Computed values

Within r2SCAN+rVV10, a surface Zn atom (bonded to 4 O, and to N of the adsorbate; 1.1 Å below the adsorbate-free surface's top heavy atom) beside the adsorbed product of the step O-H* + Sn(iPr)(NMe2)3 → O-Sn(iPr)(NMe2)2* + HNMe2 on hydroxylated wurtzite ZnO(0001) with a bridging OH density of 5.6 × 10¹⁴ cm⁻² (0.92 nm⁻² coverage) (remark: the slab has an unscreened polarization field; the product may have lower forms) is found to have a shortest bond length Zn-O of 1.99 Å, a longest bond length Zn-O of 2.26 Å and a bond length Zn-N (to the adsorbate) of 2.19 Å.
Within r2SCAN+rVV10, a surface Zn atom (bonded to 4 O; 2.6 Å below the adsorbate-free surface's top heavy atom) beside the adsorbed product of the step O-H* + O-AlEt2* → (O)2AlEt* + C2H6 (earlier: AlEt3 monomer binds at O-H and loses Et as C2H6) on a-InGaZnO<sub>4</sub> with OH coverage of 6.9 nm⁻² (0.86 nm⁻² coverage) (remark: one small patch, and a learned potential made the glass; the surface is metastable, as it has a lower form; the product may have lower forms) is found to have a shortest bond length Zn-O of 1.89 Å and a longest bond length Zn-O of 2.04 Å.